Simulation summary

IrCoCuSi [F-43m], Pd substituting for Cu, 1 in 8 / r²SCAN / density of states N(E) averaged over approximately E$_F$ ± 0.4 eV 0.655 states/eV per atom
MgSc2RuC [P4/mmm], neutral Sc vacancy, 30-atom cell / r²SCAN / density of states N(E) averaged over approximately E$_F$ ± 0.4 eV 0.418 states/eV per atom
Zr$_3$Li [I4/mmm], Hf substituting for Li (Hf$_{\mathrm{Li}}$), 1 of 8 replaced / DFT-LDA / density of states N(E) averaged over approximately E$_F$ ± 0.4 eV 1.104 states/eV per atom
1T-NbS$_2$ / MN15-L / density of states N(E) averaged over approximately E$_F$ ± 0.4 eV 0.515 states/eV per atom
ZnCo$_2$Y$_2$ [P4/mbm], neutral Co-on-Y antisite (Co$_{\mathrm{Y}}$), periodic cell with 30 atoms / GGA-PBEsol / density of states N(E) averaged over approximately E$_F$ ± 0.4 eV 1.025 states/eV per atom / spin polarisation of the electronic states near the Fermi level -25.99 % / total spin moment m$_s$ of the cell 7.848 μB / maximum local spin moment 1.818 μB
Nb2AlC MAX phase [P63/mmc], Pd substituting for Nb, 1 in 16 / r²SCAN / density of states N(E) averaged over approximately E$_F$ ± 0.4 eV 0.371 states/eV per atom
TaW3SSe7 [Cm] / r²SCAN+rVV10 (remark: doubtful: the cell's symmetry or starting geometry may have kept it from a lower structure) / density of states N(E) averaged over approximately E$_F$ ± 0.4 eV 0.248 states/eV per atom
Hf3In4 [P4/mbm] / r²SCAN / density of states N(E) averaged over approximately E$_F$ ± 0.4 eV 0.609 states/eV per atom
AlCoTi [I4mm], neutral Al-site vacancy (V$_{\mathrm{Al}}$), periodic cell with 27 atoms / HSE / density of states N(E) averaged over approximately E$_F$ ± 0.4 eV 0.561 states/eV per atom
Pd$_9$Nb$_2$Sb [P4/mmm], neutral Sb-on-Pd antisite (Sb$_{\mathrm{Pd}}$) (site 1 of 4), periodic cell with 24 atoms / r²SCAN / density of states N(E) averaged over approximately E$_F$ ± 0.4 eV 0.631 states/eV per atom
InCuPdHf [F$\bar{4}$3m], Mn substituting for Pd (Mn$_{\mathrm{Pd}}$), 1 of 8 replaced / r²SCAN / density of states N(E) averaged over approximately E$_F$ ± 0.4 eV 0.428 states/eV per atom / spin polarisation of the electronic states near the Fermi level -16.31 % / total spin moment m$_s$ of the cell 3.186 μB / maximum local spin moment 3.482 μB
Ti2NbAl9 [I4/mmm], Hf substituting for Ti, 1 in 8 / r²SCAN+SOC / density of states N(E) averaged over approximately E$_F$ ± 0.4 eV 0.322 states/eV per atom